## Mg3Mo2O8(OH)2 (space group P2_1/c)
DFT (r2SCAN) results
me* (19° from c*): 8.0 mₑ
electron effective mass along a direction 19° from [100]: 17 mₑ
effective electron mass in the b direction: 27 mₑ

## In3SbO7 (space group Cmcm)
hybrid DFT (HSE06) results
calculated smallest valence-to-conduction band separation at the same k-point: 2.43 eV
calculated band gap with SOC: 2.27 eV
calculated spin-orbit-corrected direct band-gap energy: 2.43 eV

## Sn6TeSe5 (space group C2/m)
r2SCAN+rVV10 results
shortest Sn–Se bond length: 2.93 Å
shortest Sn–Te bond length: 3.10 Å

## Rb3Nd2TbS6 (space group C2/m)
r2SCAN+rVV10 results
average net Bader charge per Rb atom: 0.80 e
average net Bader charge per Nd atom: 1.96 e
average net Bader charge per Tb atom: 1.97 e
average net Bader charge per S atom: -1.38 e